{"compound": "β-Ga2O3 (C2/m) with Ge on 1.67% of the Ga sites (6.3×10²⁰ cm⁻³)", "system": "periodic array of neutral dopants, site beside 4 O, at the undoped r2SCAN lattice, site symmetry m, no spin-orbit coupling", "method": "DFT (r2SCAN)", "remark": "not checked against measurements; another form is close in energy, and other methods may prefer it", "electron–dopant scattering potential (rms matrix element × cell volume) for states 0.56 Å⁻¹ apart and 0.92 eV from the band edge [eV Å³]": 70}
{"compound": "In2O3 (Ia-3) with Nb on 3.12% of the In sites (9.5×10²⁰ cm⁻³)", "system": "periodic array of neutral dopants, site beside 6 O, at the undoped r2SCAN lattice, site symmetry 2, no spin-orbit coupling", "method": "HSE06 on r²SCAN geometries", "remark": "not checked against measurements; another form is close in energy, and other methods may prefer it; its carriers just fill a band of the ordered array, and might be free in a random alloy", "electron–dopant scattering potential (rms matrix element × cell volume) for states 0.62 Å⁻¹ apart and 1.21 eV from the band edge [eV Å³]": 40}